Crystal & Symmetry & System & Theory & Remark & Result \\
\hline
gas-phase dissociation Pd(allyl)⁻ (rearranged) → Pd + allyl⁻ & - & - & ωB97M-V//ωB97X-D3(BJ) & not checked against measurements & dissociation energy at 0 K 1.77 eV \\
tetragonal lead titanium oxide & - & N substitutional on O, 2c Wyckoff site, 2 Ti neighbors, mean distance 1.97 Å & r²SCAN with HSE06 band edges & this method missed its lab check on levels & zero phonon line (electron capture at charge 0) 2.41 eV; relaxation energy (electron capture at charge 0) 0.96 eV; mean phonon energy (electron capture at charge 0) 55 meV; lower bound on the Huang Rhys factor (electron capture at charge 0) 17.5; classical barrier to nonradiative capture (electron capture at charge 0) 0.55 eV; emission width at 300 K (electron capture at charge 0) 0.61 eV \\
low-density amorphous structure of InGaZnO₄ at 5.24 grams per cubic centimetre & - & O atom (bonded to 2 In, 1 Ga and 1 Zn; 2.78 Å from the defect) at an O vacancy (charge +2; the missing O was bonded to 2 In and 2 Zn; nearest metals Zn at 2.3 Å, Zn at 3.1 Å, In at 3.1 Å and In at 3.2 Å) & LAK on r²SCAN geometries & such values missed their lab check; a learned potential made the glass & quadrupole coupling C_Q of ¹⁷O 1.56 MHz \\
the gas-phase reaction RuCp2 + SiF(OSiH3)3 → RuCpF + Si(OSiH3)3(cyclo[CHCHCHCHCH]) & - & second reactant: a molecular model of a fluoride; surface modeled: silica & transition-state theory with Eckart tunneling on ωB97M-V//ωB97X-D3(BJ) & not checked against measurements; in ωB97M-V at 300 °C it's limited by the products' separation, so only an upper bound & log10 of the reaction probability per collision (100 °C, high-pressure limit) -49.7; log10 of the reaction probability per collision (200 °C, high-pressure limit) -38.7; log10 of the reaction probability per collision (300 °C, high-pressure limit) -31.6; log10 of the reaction probability per collision (400 °C, high-pressure limit) -26.5 \\
amorphous In-Ga-Zn oxide (In:Ga:Zn = 5:1:6) & - & O atom (neighbours Zn at 1.89 Å (which has 4 O), Zn at 1.91 Å (4 O), Zn at 2.07 Å (3 O), In at 2.21 Å (7 O); 2.88 Å from the defect) at an O vacancy (charge 0; the missing O was bonded to 1 In and 3 Zn; nearest metals In at 1.5 Å, Zn at 1.5 Å, Zn at 2.4 Å, Zn at 2.9 Å and In at 3.5 Å) & r2SCAN & such values missed their lab check; a learned potential made the glass; it may ionize in a larger cell; the sign means little, as η is near 1 & quadrupole coupling C_Q of ¹⁷O 2.51 MHz; field-gradient asymmetry η 0.93 \\
anatase titania & I4₁/amd, #141 & Cu substitutional on Ti, charge 0, spin 3/2, about C2v symmetry, nucleus: Ti with 6 O at 1.88 to 1.98 Å, 3.75 Å from the atom with the most spin, mean of 2 alike & HSE06 & a lower, rearranged state exists & net spin on the atom (in its Voronoi cell) 0.015 electrons; net s spin on the atom (in its PAW sphere) 0.001 electrons; net p spin on the atom (in its PAW sphere) 0.003 electrons; net d spin on the atom (in its PAW sphere) 0.015 electrons \\
carborundum (SiC) & P6₃mc, #186 & C primary knock-on atom (PKA), 4H polytype, PKA on one of the inequivalent sites with 4 Si nearest neighbors, 192-atom supercell at 0 K, recoil along [-0.03 -0.97 1 0.8], 57° from the direction to a bonded neighbor, impact parameter 1.6 Å with the Si atom 4.1 Å ahead & r²SCAN molecular dynamics & not checked against measurements & threshold displacement energy (for any lasting damage) 21.6 eV; threshold displacement energy (for a Frenkel pair, not necessarily of the struck atom) 21.6 eV \\
gas-phase dissociative electron capture by [NiCl₂(thf)] producing Cl⁻ and neutral [NiCl(thf)] & - & thf: tetrahydrofuran & ωB97M-V//ωB97X-D3(BJ) & not checked against measurements & thermochemical threshold energy at 0 K -0.21 eV \\
bare Ru(0001) surface & - & isopropoxodimethylaluminium adsorbed on a full inhibitor layer of acetylacetone (enol) (bound by Hacac → C5H7O2* + ½ H2; 2.5 per nm²), less one molecule per cell,, slab cell with a surface area of 1.57 nm² & transition-state theory on r²SCAN+rVV10 & not checked against measurements; with estimated vibrations & Arrhenius activation energy of molecular desorption (250 °C) 1.74 eV; log10 of the prefactor of molecular desorption in s⁻¹ (250 °C) 19.6; log10 of the rate constant of molecular desorption in s⁻¹ (150 °C) -1.1; log10 of the rate constant of molecular desorption in s⁻¹ (250 °C) 2.9; log10 of the rate constant of molecular desorption in s⁻¹ (350 °C) 5.6 \\
H interstitial in an amorphous In-Zn mixed oxide (In:Zn = 1:3 by moles of metal) & - & average of all samples & DD-PBE0 & a learned potential made the glass; not checked against measurements & transition level below conduction band (+1/-1, between each charge's most stable site, counting only the hydride at -1) -0.89 eV \\
intermediate in the aqueous cleavage of the Si-C bond of Si(OH)3-CH(SiH3)2 (a cluster model of SiC or SiCO) by water & - & 3 further explicit waters, in pure water, associative path; at this point: adduct & B3LYP-D4/C-PCM & - & Si-C distance (bond to the leaving group) 1.899 Å \\
V,N-codoped polar orthorhombic ZrO₂ (Pca2₁) with V on 12.5% of cation sites and N on 6.25% of anion sites & - & cell and ions relaxed to zero stress, single Zr₂₈V₄O₆₀N₄ SQS cell, single-domain state, 1 along the long axis, 3 along P measured from the fluorite phase & LDA & not checked against measurements; a more distorted form of the stress-free polar phase is lower & piezoelectric constant d33 -1.3 pm/V; piezoelectric constant d31 -18.9 pm/V; piezoelectric constant d32 -7.9 pm/V; piezoelectric constant d15 -19.6 pm/V; piezoelectric constant d24 8.2 pm/V; piezoelectric constant d33,f of a clamped film (along c) -7.73 pm/V \\
HfO₂ (amorphous, 6.7 surface OH per nm²) & - & C atom (bonded to 3 H and C) of intact adsorbed EtCOOH, surface coverage 0.84 nm⁻² & PBEsol ΔSCF on r²SCAN+rVV10 geometries & not checked against measurements; one small patch, and a learned potential made the glass & core-level C 1s binding-energy shift (relative to C bonded to 3 H and C in gaseous EtCOOH) -0.85 eV \\
diamond-cubic germanium & Fd3̄m, #227 & lattice vacancy, charge-state-specific ground-state geometry & r2SCAN & the spin is unsure & transition level above valence band (0/-1) 0.06 eV; pressure coefficient of the transition level's height above the valence band (0/-1) 20 meV/GPa; pressure coefficient of the transition level's depth below the conduction band (0/-1) 26 meV/GPa \\
reaction TiCpCl* → TiCl* + (Cp)* on Si-terminated C54-TiSi2(111) precovered with 8.8 Si per nm² & - & lateral cell area: 1.36 nm² & RPBE//rev-vdW-DF2 & this method puts whole depositions too far uphill & reaction energy (each species adsorbed separately) 0.98 eV \\
Ta(NH)I4 adsorbed on N-terminated ε-TaN(10-11) & - & - & rev-vdW-DF2 & - & shortest bond from adsorbate Ta to surface N 2.02 Å; shortest bond from adsorbate Ta to surface Ta 2.89 Å; shortest bond from adsorbate I to surface Ta 2.82 Å; shortest bond from adsorbate N to surface Ta 2.19 Å; longest Ta-I bond length within the adsorbate 3.08 Å; Ta-N bond length within the adsorbate 2.02 Å \\